Calculated properties

formula, space group, case, method, remark, result
C11b AlCr2, -, "Cd incorporated on the Al sublattice, 1 out of 9", MACE-MPA-0 (machine-learned potential), -, energy of substitution 2.09 eV
S5SeSn2Zr, "Cm, No. 8", -, LDA, -, calculated width of the largest electronic gap close to E_F 0.277 eV; calculated HOMO-LUMO gap 0.277 eV
Ba-Mg-Ga compound BaMg3Ga2, "P-1, No. 2", "neutral Mg-site vacancy (next to 4 Ga and 5 Mg), pure-element reservoirs, 36-atom supercell", GGA-PBEsol, -, E_f 1.41 eV
Nb-V-In compound NbV4In, "F-43m, No. 216", -, r²SCAN, -, average DOS within approximately ±0.4 eV of the Fermi level 1.148 states/eV per atom
beryllium boride Be4B, "P4/nmm, No. 129", -, r²SCAN, -, average DOS within approximately ±0.2 eV of the Fermi level 0.083 states/eV per atom
Al2MgO4 spinel, -, "Sn incorporated on the Mg sublattice, 1 out of 8", r²SCAN+D3(BJ), doubtful: it includes the strain energy of another functional's geometry, energy of substitution 6.80 eV
calcium lanthanum silver germanide Ca2LaAg2Ge2, -, "(11-20) thin film, thickness ≈ 11 Å, indices referred to the ordered cell", GGA-PBEsol, -, average DOS within approximately ±0.2 eV of the Fermi level 0.498 states/eV per atom
silver indium gallium selenide Ag3In2GaSe6, "C2, No. 5", "neutral Se-site vacancy (site 3 of 6), pure-element reservoirs, 24-atom supercell", r²SCAN, -, E_f 2.45 eV